A (001) slab of ZrIn$_{2}$ (I4$_{1}$/amd) (13.6 Å film) was studied in r²SCAN, where its workfunction equals 3.85 eV. A (010) slab of La$_{2}$PtSn$_{2}$ (C2/m) (9.3 Å film) was studied in PBEsol, where its workfunction equals 3.54 eV. Substitutional N on the S site in a sheet of NiSeS (25% N) was studied in PBEsol, where its workfunction equals 5.10 eV. A (001) slab of HT-TiPtGe (3.7 Å film) was studied in HSE06 (remark: doubtful), where its workfunction equals 3.95 eV.